Simulation summary

- osmium(VIII) oxide in #121, under 4 GPa: r²SCAN+D3(BJ) lowest q = 0 optical phonon frequency ν<sub>opt</sub> (minus sign if imaginary) 161.4 cm⁻¹
- chalcopyrite ZnGeP2 in I-42d: PBEsol lowest q = 0 optical phonon frequency ν<sub>opt</sub> (minus sign if imaginary) 93.18 cm⁻¹
- Cs<sub>2</sub>PRb in #225: PBEsol lowest q = 0 optical phonon frequency ν<sub>opt</sub> (minus sign if imaginary) 55.66 cm⁻¹, refractive index difference n<sub>e</sub> − n<sub>o</sub> 0.000
- ordered Rb<sub>2</sub>S<sub>0.5</sub>Se<sub>0.5</sub> in #123, -1% (001) biaxial strain: vdW-DF-cx lowest q = 0 optical phonon frequency ν<sub>opt</sub> (minus sign if imaginary) 44.34 cm⁻¹
- alpha-beryllia, +2.25% shear, axes [1-100] and [11-20]: PBEsol lowest q = 0 optical phonon frequency ν<sub>opt</sub> (minus sign if imaginary) 320.2 cm⁻¹, direction-averaged optical dielectric constant 3.125, static refractive index n(0) averaged over directions 1.768 [measured: unstrained BeO (alpha, P63mc): electronic permittivity = 3 (300 K, approximate); unstrained BeO (hexagonal, P63mc): refractive index = 1.72 (at 589 nm)]
- BrCl<sub>3</sub>CsOV in #1, -1% (100) biaxial strain: r2SCAN lowest q = 0 optical phonon frequency ν<sub>opt</sub> (minus sign if imaginary) 47.83 cm⁻¹
- CsAuCdSe2 in Cmme, -1.5% biaxial strain in the (001) plane: r2SCAN lowest q = 0 optical phonon frequency ν<sub>opt</sub> (minus sign if imaginary) 36.67 cm⁻¹, direction-averaged optical dielectric constant 5.210, static refractive index n(0) averaged over directions 2.283
- CuS<sub>3</sub>Sn in #148: r²SCAN+D3(BJ) lowest q = 0 optical phonon frequency ν<sub>opt</sub> (minus sign if imaginary) 66.17 cm⁻¹
- C<sub>2</sub>NbTa<sub>2</sub> in #166, fixed NbV<sub>2</sub>C<sub>2</sub> cell: HSE06 lowest q = 0 optical phonon frequency ν<sub>opt</sub> (minus sign if imaginary) 143.1 cm⁻¹
- Cd<sub>3</sub>S<sub>2</sub>Te<sub>4</sub>Zn<sub>3</sub> in #156, +1.12% shear, axes [1-100] and [0001]: Stillinger-Weber (force field) lowest q = 0 optical phonon frequency ν<sub>opt</sub> (minus sign if imaginary) 30.51 cm⁻¹
- AlBAs2 in P-4m2, -2% biaxial strain in the (100) plane: PBEsol lowest q = 0 optical phonon frequency ν<sub>opt</sub> (minus sign if imaginary) 63.57 cm⁻¹, mean κ<sub>lat</sub> (T = 300 K) 32.53 W/(m·K), κ<sub>lat</sub> ⊥ c at room temperature 40.53 W/(m·K), lattice thermal conductivity κ<sub>L</sub> along c at room temperature 16.54 W/(m·K), average lattice thermal conductivity of the isotopically pure crystal at room temperature 33.21 W/(m·K)
- aluminum tetraoxycarbide in #36: r2SCAN lowest q = 0 optical phonon frequency ν<sub>opt</sub> (minus sign if imaginary) 158.4 cm⁻¹, direction-averaged optical dielectric constant 3.143, static refractive index n(0) averaged over directions 1.773 [measured: Al4CO4 (orthorhombic): refractive index = 1.985 (at 589 nm, least principal value)]
- AgCuZn<sub>2</sub> in #25: PBEsol lowest q = 0 optical phonon frequency ν<sub>opt</sub> (minus sign if imaginary) 76.89 cm⁻¹, electron-phonon coupling parameter 0.345, conduction-electron mean free path at room temperature 16.04 nm
- barium peroxide in #63: PBEsol lowest q = 0 optical phonon frequency ν<sub>opt</sub> (minus sign if imaginary) 91.89 cm⁻¹, direction-averaged optical dielectric constant 3.173, static refractive index n(0) averaged over directions 1.781 [measured: BaO2 (I4/mmm): refractive index = 1.85 (at 589 nm, greatest principal value)]
- MgHgTe2 in P-4m2, -0.5% biaxial strain in the (001) plane: r2SCAN lowest q = 0 optical phonon frequency ν<sub>opt</sub> (minus sign if imaginary) 30.46 cm⁻¹
- Ni8N in Fm-3m: r2SCAN lowest q = 0 optical phonon frequency ν<sub>opt</sub> (minus sign if imaginary) 101.6 cm⁻¹
- Al<sub>4</sub>As<sub>3</sub>In<sub>2</sub>N<sub>3</sub> in #156, fixed Ga<sub>2</sub>Al<sub>4</sub>N<sub>3</sub>As<sub>3</sub> cell: r2SCAN lowest q = 0 optical phonon frequency ν<sub>opt</sub> (minus sign if imaginary) -28.08 cm⁻¹
- PbSSeSn in #10, +1.6% (010) biaxial strain: SOGGA lowest q = 0 optical phonon frequency ν<sub>opt</sub> (minus sign if imaginary) -65.81 cm⁻¹
- GaOPS<sub>3</sub> in #1: SevenNet-0 (machine-learned potential) lowest q = 0 optical phonon frequency ν<sub>opt</sub> (minus sign if imaginary) 74.08 cm⁻¹
- MgTiCuZn in F-43m, at 15 GPa: HSE06 lowest q = 0 optical phonon frequency ν<sub>opt</sub> (minus sign if imaginary) 160.9 cm⁻¹
- B<sub>4</sub>Ga<sub>3</sub>P<sub>7</sub> in #119, under 3 GPa: MACE-MPA-0 (machine-learned potential) lowest q = 0 optical phonon frequency ν<sub>opt</sub> (minus sign if imaginary) 71.40 cm⁻¹
- Ta2GaC in R3m: HSE06 lowest q = 0 optical phonon frequency ν<sub>opt</sub> (minus sign if imaginary) 108.8 cm⁻¹
- LiSbSr in #129: PET-MAD-S 1.6 (machine-learned potential) lowest q = 0 optical phonon frequency ν<sub>opt</sub> (minus sign if imaginary) 81.49 cm⁻¹
- AlAsGaP in #160, -3% strain applied along the [0001] axis: GFN1-xTB (tight binding) lowest q = 0 optical phonon frequency ν<sub>opt</sub> (minus sign if imaginary) 55.33 cm⁻¹